DFT results

| Compound | System | Method | Remark | Molecular E$_{ads}$, negative for exothermic adsorption [eV] |
|---|---|---|---|---|
| TiN(111), with a full layer of O in the places of the next N, and H on one O in three, carrying the product of O-H* + MoCp2H2 → O-MoH(C5H5)2* + H2 | H2 adsorbed, 0.93 nm² supercell | r²SCAN+rVV10 | not checked against measurements; the precursor's own reaction is doubtful; the reference surface relaxed to a lower form | -0.12 |
| amorphous HfO$_2$ film surface with an areal OH density of 6.7/nm² | tetraisopropoxohafnium adsorbed on a full inhibitor layer of acetic acid (bound by AcOH + OH* → C2H3O2* + H2O; 6.7 per nm²), less one molecule per cell,, 1.19 nm² supercell | HSE06-D3(BJ)//r²SCAN+rVV10 | not checked against measurements; a better pose may have been missed; crowded by its periodic images; one patch of a glass that a learned potential made | -0.93 |
| pristine W(110) | MoCl5 adsorbed on a full inhibitor layer of phenol (bound by phenol → C6H5O* + ½ H2; 2.7 per nm²), less one molecule per cell,, 1.48 nm² supercell | r²SCAN+rVV10 | not checked against measurements | -4.59 |